Calculations on Ga4 Li3 Mn1 [I4/mmm] with r²SCAN yield a D_calc of 5.07 g/cm^3, a signed distance to the hull of all other phases (positive above) of 77 meV atom⁻¹, an energy of cohesion of 2.68 eV atom⁻¹ and a DOS at EF of 0.29 per eV per atom.

With r²SCAN, we obtain for an Al4 Co1 La1(001) slab [Pmma] (no spin) a WF of 3.05 eV.